r2SCAN predicts that Mg-Ti codoped zincblende GaN with 8.33% and 8.33% of the cations replaced, respectively (cell and ions relaxed to zero stress, single Ga40Mg4Ti4N48 SQS cell) (remark: not checked against measurements) has a cell parameter a of 4.523 Å.

r2SCAN predicts that zinc blende AlN with Lu on 50% of the cation sites (stress-free, one quasi-random Al24Lu24N48 cell) (remark: not checked against measurements) has a cell parameter a of 4.735 Å.

r2SCAN+rVV10 gives polar o-ZrO2 with 6.25% of the cations replaced by Ge ((001) film, biaxial strain ε = 0%, one quasi-random cation arrangement in a Zr30Ge2O64 cell) (remark: not checked against measurements) a cell parameter a of 5.296 Å, a lattice constant b of 5.042 Å and a unit-cell edge c of 5.069 Å.

r2SCAN gives wurtzite AlN co-doped with Ca (16.7% of cation sites) and Ti (16.7% of cation sites) ((0001) film, biaxial strain ε = 0%, one quasi-random cation arrangement in an Al32Ca8Ti8N48 cell) (remark: not checked against measurements) a cell parameter a of 3.254 Å and a unit-cell edge c of 5.110 Å.

r2SCAN predicts that LaCoSi3 (space group I4mm) has a unit-cell edge length a of 4.168 Å and a unit-cell edge length c of 9.641 Å.

PBEsol gives polar orthorhombic (Pca21) Hf0.5Zr0.5O2 with Sc on 6.25% of the cation sites and compensating vacancies on 1.56% of the O sites ((001) film at -1% biaxial strain, one quasi-random Hf15Zr15Sc2O63 cell) (remark: not checked against measurements) a cell parameter a of 5.181 Å, a lattice constant b of 4.984 Å and a unit-cell edge c of 5.100 Å.

PBEsol gives B-Lu codoped zincblende AlN with 8.33% and 8.33% of the cations replaced, respectively (cell and ions relaxed to zero stress, single Al40B4Lu4N48 SQS cell) (remark: not checked against measurements) a cell parameter a of 4.375 Å.

HSE06 gives polar orthorhombic (Pca21) Hf0.5Zr0.5O2 with C on 12.5% of the cation sites (stress-free, one quasi-random Hf14Zr14C4O64 cell) (remark: not checked against measurements) a cell parameter a of 5.284 Å, a lattice constant b of 5.046 Å and a unit-cell edge c of 5.093 Å.